First-principles data

crystal & system & functional & remark & segregation energy from a substitutional site in bulk Cu (negative if bound) [eV] \\
\hline
Ru at the Σ27 (115)[1-10] symmetric tilt grain boundary in fcc Cu & substituting for Cu 2.6 Å from the boundary plane, one solute atom per 1.00 nm² & DFT (r2SCAN) & this method missed its lab check & 0.04 \\